Calculated properties

* barium metaniobate (BaNb2O6) (Pmma): r2SCAN 50th-percentile optical transition energy 6.734 eV